[the study of adsorption in HSE06+D4 (starting from r2SCAN's structures)] M'-gadolinium orthotantalate (010) surface, slab: large: adsorption energy of OH by HSE06+D4 = 2.00 eV
[the study of adsorption in HSE06+D4 (starting from r2SCAN's structures)] ζ-diniobium pentoxide (111) surface: adsorption energy of OH by HSE06+D4 = 1.81 eV